crystal	symmetry	functional	result
Cu2MnTiS4	I-42m	r2SCAN	computed minimum direct band gap 1.01 eV
CaMg2Sn3	Cmmm	r2SCAN	calcium 3d density of states at the Fermi energy per eV per calcium atom 0.35; tin 5s density of states at the Fermi energy per eV per tin atom 0.065; tin 5p density of states at the Fermi energy per eV per tin atom 0.43